Simulation summary

With DFT (r2SCAN), we obtain for interstitial N at the coherent interface of C54 TiSi2(001) with O-terminated α-quartz SiO2(0001) (one solute atom per 0.59 nm², matched at 1:1 surface cells, rotated by 0.1°, SiO2 strained by -2.9% and -3.4%, with a the shortest axis and c the longest) (remark: not checked against measurements; an idealized interface, with no sites tried inside the SiO2; the host has moments that may be an artifact; the conductor would break within itself first; the fracture surfaces are metastable; the bare oxygen-rich face may have a lower form) a ΔE_FS of an interstitial solute, bulk TiSi2 site to TiSi2 fracture surface (negative if bound) of -2.14 eV.
Calculations on an inhibitor layer of hexafluoroacetylacetone (enol) (bound by Hhfac → C5HO2F6* + ½ H2) on bare Cu(111) (1.48 nm² cell) with RPBE//r2SCAN+rVV10 (remark: r2SCAN+rVV10 missed its lab check on layers' densities and losses) yield a saturation packing density, limited by available sites or by a loss of over 0.5 eV in energy gain relative to the first molecule of 2.0 molecules per nm².
With LAK on r2SCAN geometries, we obtain for an O atom (bonded to 2 Ga and 1 Zn; 2.47 Å from the defect) at an O vacancy holding one H (charge -1; as H on metal; the missing O was bonded to 1 In, 2 Ga and 1 Zn; nearest metals Ga at 1.6 Å, In at 1.8 Å, Ga at 2.1 Å, Zn at 2.6 Å and Zn at 3.6 Å) in amorphous InGaZnO_x (In/Ga/Zn molar ratio 1/2/1) (remark: such values missed their lab check; a learned potential made the glass; metals trap two of the electrons, and in HSE06 such forms are almost never as stable as charge +1) a ¹⁷O C_Q of 4.72 MHz.
With hybrid DFT (HSE06), we obtain for an Al–F defect pair (Al_{Hf}–F_{i}) in monoclinic hafnium dioxide (P2_1/c) (charge -1, spin 1/2, about C1 symmetry, nucleus: O with 1 O at 2.07 Å and 3 Hf at 2.08 to 2.16 Å, 2.07 Å from the atom with the most spin) (remark: this charge is never the stable one) an a_iso(¹⁷O) of -53.1 MHz, an anisotropic part b of the ¹⁷O hyperfine interaction (A∥ = a_iso + 2b) of -60.0 MHz, a ¹⁷O quadrupole coupling constant of -3.93 MHz, an EFG asymmetry parameter η of 0.33, a site spin magnetisation (Voronoi-cell integration) of 0.354 electrons and a s contribution to the site's PAW-sphere spin magnetisation of 0.009 electrons.
With scalar-relativistic LDA, we obtain for a free pair of neutral gold and thallium atoms (lowest electronic state found, relative to the separate atoms) (remark: not checked against measurements) an interaction energy ΔE_int at 1 Å of 386.7 eV and an interaction energy ΔE_int at 1.1 Å of 248.1 eV.
Calculations on interstitial O in amorphous In-Zn oxide (In:Zn = 5:1) (at a site where it rests at charge 0 as a peroxide ion, with O bonded to Zn at 1.98 Å, Zn at 2.05 Å, In at 2.22 Å, and O bonded to Zn at 2.01 Å, In at 2.42 Å, In at 2.44 Å) with hybrid DFT (HSE06) (remark: a learned potential made the glass; not checked against measurements, and a related check on crystals missed; one site in one model; includes a lasting rearrangement of the glass) yield a transition level (2-/0) above E_v of 1.51 eV.
With transition-state theory on rev-vdW-DF2, we obtain for isolated Mo_ad on θ-TaN(0001) (clean, Ta termination) (remark: the same calculation in r2SCAN+rVV10 missed its lab check on barriers) a hopping rate per path in the easiest direction at 25 °C of 4e+07 s⁻¹, a hopping rate per path in the easiest direction at 100 °C of 3.6e+08 s⁻¹, a hopping rate per path in the easiest direction at 250 °C of 4.5e+09 s⁻¹ and a hopping rate per path in the easiest direction at 400 °C of 1.8e+10 s⁻¹.
With r2SCAN with a full core hole, we obtain for an O atom (neighbours In at 2.03 Å (which has 5 O), In at 2.19 Å (6 O), In at 2.21 Å (6 O), In at 2.22 Å (5 O); 2.58 Å from the defect) at an O vacancy (charge +2; the missing O was bonded to 4 In; nearest metals In at 1.9 Å, In at 2.3 Å, In at 2.6 Å, In at 2.8 Å and In at 3.0 Å) in In2O3 with an amorphous structure (remark: such values missed their lab check; a learned potential made the glass) a defect-induced shift of the same atom's O K-edge onset of -0.15 eV and an O K-edge XAS centroid shift vs. the same atom in the defect-free structure of -0.34 eV.
With PBEsol at r2SCAN's lattice, we obtain for C on O's site next to C on O's site in monoclinic ZrO2 (P21/c) (charge +4, at a 3-fold site of O, C1 symmetry, local vibrational mode: the 2nd highest of 3) (remark: its lab check passed, but had no case like this) a harmonic frequency of 1058 cm^-1.
With DFT (PBEsol), we obtain for La substituting for In (LaIn) in ZnInGaO4 (IGZO) (R3m) (ordered model, neutral) (remark: its small supercell probably lowers the symmetry) an on-site force constant of La along the softest direction of 7.7 eV/Å², an on-site force constant of La along the intermediate principal axis of 16.7 eV/Å² and an on-site force constant of La along the stiffest direction of 16.7 eV/Å².
Calculations on an isolated Ru adatom on O-covered W(110) (0.5 ML O in threefold hollows, 2×1 structure) with r2SCAN+rVV10 (remark: this method missed its lab check on metal adatoms; the adatom is metastable, as it's lower once it enters or rearranges the surface) yield an adatom binding energy relative to the free atom (negative = bound) of -4.965 eV.
With r2SCAN+rVV10, we obtain for Sc-doped polar orthorhombic (Pca2_1) Hf0.5Zr0.5O2 with Sc on 6.25% of cation sites, compensating vacancies on 1.56% and uncompensated vacancies on 3.12% of the O sites (stress-free, one quasi-random Hf15Zr15Sc2O61 cell) (remark: not checked against measurements) an average clamped static dielectric constant of 23.1, an average high-frequency dielectric constant ε_∞ of 5.25, an ε_aa(0) at fixed strain, a being the long axis of 20.0, a constant-strain static dielectric constant, b-axis component of 24.1 and a low-frequency dielectric constant along [001], the polar axis, at constant strain of 25.1.
Calculations on the gas-phase reaction SnMe → Sn + Me with PBE0-D3(BJ) (remark: spin-orbit coupling is treated only roughly) yield a d(Sn-C) to the leaving ligand in the reactant of 2.191 angstrom, a summed Wiberg-Mayer bond order to the departing ligand of 0.96, a relaxed force constant of the cleaved bond, before cleavage of 176 N/m, a net charge on the dissociating ligand in the undissociated reactant from Bader analysis of -0.44 e and an electronic dissociation energy to unrelaxed fragments of 263 kJ mol⁻¹.
Calculations on a single antimony solute atom on a substitutional site 3.8 Å below the (100) surface of iridium with RPBE on rescaled rev-vdW-DF2 geometries (remark: the same calculation in rev-vdW-DF2 missed its lab check on pure metals; the real surface reconstructs, unlike this one) yield a formation energy of substitutional Sb at the Ir site relative to SbH3(g) − 3/2 H2(g) and Ir(s) of 0.30 eV.
Calculations on the (650) face of Ag (elemental silver) (Fm-3m) (unreconstructed, vicinal to (110)) with DFT (PBEsol) (remark: not checked against measurements) yield a work function φ of 4.2 eV. When Ag (Fm-3m) is measured, the work function is 4.7 eV (photoelectric).
Calculations on the decomposition of surface-bound CH3C(C)C(CH2)O to surface-bound CH3C(C)C(CH)O and hydrogen adatom on Ru(0001) with rev-vdW-DF2 (remark: not checked against measurements) yield a reaction energy at infinite separation of the adsorbed species of 0.04 eV.